{"compound": "B1 P1", "space_group": "P63/mmc, No. 194", "system": "carbon substitutional on phosphorus (CP), 1/18 substitution", "method": "SevenNet-l3i5 (machine-learned potential)", "remark": "doubtful: it includes the strain energy of another functional's geometry", "substitution energy [eV]": 1.8}
{"compound": "Hf1 S1 Se3 Sn1", "space_group": "P3m1, No. 156", "system": "tellurium substitutional on sulfur (TeS), 1/4 substitution", "method": "r²SCAN+D3(BJ)", "substitution energy [eV]": 0.8}